{"formula": "AcPt2Si2", "sg": "P4/nmm", "xc": "DFT (r2SCAN)", "Si 3p PDOS per atom integrated over occupied states": 2.7, "EF-referenced center of mass of the occupied Si 3p partial DOS [eV]": -3.87}